Simulation summary

zincblende SiGe (No. 216), Ge_i, an ordered alloy, charge +1, spin 1/2, about Cs symmetry, nucleus: Ge with 3 Si at 2.39 to 2.42 Å and 1 Ge at 2.48 Å, 3.19 Å from the atom with the most spin
functional: r2SCAN on HSE06 geometries
remark: this charge is never the stable one; the isotropic part lacks core polarization
isotropic hyperfine coupling A_iso of the ⁷³Ge nucleus: -18.8 MHz
⁷³Ge anisotropic hf coupling A_aniso (A∥ = A_iso + 2A_aniso): -1.19 MHz

diamond-cubic germanium (No. 227), V_Ge, at the measured lattice, charge -2, spin 1, about C3v symmetry, nucleus: Ge with 4 Ge at 2.45 to 2.51 Å, 2.51 Å from the atom with the most spin, mean of 6 alike
functional: PBEsol on HSE06 geometries
remark: the ground state is unsure; probably depends on the cell's size; sensitive to the k-mesh; rough, as it's sensitive to the k-mesh; the isotropic part lacks core polarization
isotropic hyperfine coupling A_iso of the ⁷³Ge nucleus: -6.14 MHz
⁷³Ge anisotropic hf coupling A_aniso (A∥ = A_iso + 2A_aniso): -1.16 MHz